## zinc-blende-type ZnS alloyed with Ca at a cation fraction of 25%, stress-free, one quasi-random Zn36Ca12S48 cell
HSE06 on r2SCAN+rVV10 geometries results
remark: not checked against measurements
energy relative to the wurtzite phase: 29.8 meV per formula unit